Simulation summary

With RPBE on r2SCAN geometries, we obtain for Re replacing Au (ReAu) in purple gold (space group Fm-3m, #225) (remark: not checked against measurements) a solution energy (against bulk Re and bulk Au) of 1.77 eV. Calculations on cobalt interstitial in amorphous MgAl2O4 (defect charge +3, EF at mid-gap, mean over cells (lowest-energy site in each)) with r2SCAN+rVV10 on r2SCAN geometries (remark: not checked against measurements; a learned potential made the glass) yield a solution energy (against bulk Co) of 3.96 eV and a solution energy (against a free Co atom) of -0.94 eV. Calculations on Bi on Al's site in NiAl (space group Pm-3m) (rich limits set by the pure elements or spontaneous vacancies, ignoring other compounds) with PBEsol on r2SCAN geometries (remark: not checked against measurements) yield a solution energy (Ni-rich, Bi from bulk Bi) of 1.99 eV and a solution energy (Al-rich, Bi from bulk Bi) of 3.11 eV. Calculations on Y replacing Ti (YTi) in titanium trialuminide (space group I4/mmm, #139) with RPBE on r2SCAN geometries (remark: not checked against measurements) yield a solution energy (against bulk Y and bulk Ti) of 1.01 eV. With RPBE on r2SCAN geometries, we obtain for Fe replacing B (FeB) in hafnium diboride (space group P6/mmm, #191) (rich limits from the elemental reference phases or the onset of spontaneous vacancy formation, neglecting secondary compound phases) (remark: not checked against measurements; may not be converged with the cell's size) a solution energy (Hf-rich, Fe from bulk Fe) of 2.42 eV and a solution energy (B-rich, Fe from bulk Fe) of 3.88 eV. Calculations on interstitial Cr (Cr_i) in niobium diboride (space group P6/mmm, #191) with RPBE on r2SCAN geometries (remark: not checked against measurements; it pushes an atom of B off its site) yield a solution energy (against bulk Cr) of 6.83 eV. With RPBE on rescaled r2SCAN geometries, we obtain for F trapped at a vacancy of C in HfC (space group Fm-3m) (F next to 6 Hf, including the vacancy's formation, F taken from HF with release of H2, removed C referred to the pure element) (remark: not checked against measurements) a solution energy (without zero-point energy) of -0.03 eV and a solution energy (with zero-point energy from r2SCAN) of -0.09 eV. Calculations on I trapped at a vacancy of N in HfN (space group Fm-3m) (I next to 6 Hf and 12 N, including the vacancy's formation, I taken from HI with release of H2, removed N referred to the pure element) with r2SCAN+rVV10 on rescaled r2SCAN geometries (remark: not checked against measurements; the small cell strains the trapped impurity, raising its energy) yield a solution energy (without zero-point energy) of 11.85 eV and a solution energy (with zero-point energy from r2SCAN) of 11.89 eV. Calculations on one He atom in vitreous Y2O3 (site of lowest insertion energy in one supercell, nearest atom of the unperturbed glass 2.43 Å from its center, tightest contact He–Y 2.46 Å) with r2SCAN on r2SCAN+rVV10 geometries (remark: not checked against measurements; a learned potential made the glass) yield a solution energy (from the free gas, negative if bound) of 0.21 eV. With PBEsol on r2SCAN geometries, we obtain for calcium interstitial in amorphous Si2N2O (defect charge +2, EF at mid-gap, mean over cells (lowest-energy site in each)) (remark: not checked against measurements; a learned potential made the glass; the guest binds to a flaw of the glass in some cells) a solution energy (against bulk Ca) of -1.71 eV and a solution energy (against a free Ca atom) of -3.82 eV. With RPBE on rescaled r2SCAN geometries, we obtain for interstitial Cl (Cl_i) in trinickel silicide (space group Pm-3m, #221) (lowest-energy site, Cl referenced to gas-phase Cl2) (remark: not checked against measurements; the small cell strains the interstitial, raising its energy) a solution energy (without zero-point energy) of 6.15 eV and a solution energy (with zero-point energy from r2SCAN) of 6.19 eV. Calculations on O trapped at a vacancy of Zr in ZrN (space group Fm-3m) (O next to 3 Zr and 4 N, including the vacancy's formation, O taken from O2 gas, removed Zr referred to the pure element) with r2SCAN+rVV10 on rescaled r2SCAN geometries (remark: not checked against measurements; a site further from the vacancy may bind it more) yield a solution energy (without zero-point energy) of 1.77 eV and a solution energy (with zero-point energy from r2SCAN) of 1.82 eV. Calculations on an extra Mo atom in amorphous SiO2 of low density (charge 0, mean over cells' lowest sites) with r2SCAN+rVV10 on r2SCAN geometries (remark: not checked against measurements; the glass is a bond-switching model) yield a solution energy (against bulk Mo) of 4.73 eV and a solution energy (against a free Mo atom) of -1.26 eV. With PBEsol on r2SCAN geometries, we obtain for Si replacing Zr (SiZr) in zirconium monocarbide (space group Fm-3m, #225) (remark: not checked against measurements) a solution energy (against bulk Si and bulk Zr) of 5.45 eV. Calculations on Ge on Al's site in RhAl (space group Pm-3m) (rich limits set by the pure elements or spontaneous vacancies, ignoring other compounds) with optB86b-vdW on r2SCAN geometries (remark: not checked against measurements) yield a solution energy (Rh-rich, Ge from bulk Ge) of -0.24 eV and a solution energy (Al-rich, Ge from bulk Ge) of 1.50 eV. Calculations on an extra Ag atom in amorphous SiBCN with 8% H (charge -1, Fermi level at mid-gap, mean over cells' lowest sites) with PBEsol on r2SCAN geometries (remark: not checked against measurements; the glass is a bond-switching model; the guest binds to a flaw of the glass in some cells) yield a solution energy (against bulk Ag) of 0.95 eV and a solution energy (against a free Ag atom) of -2.13 eV.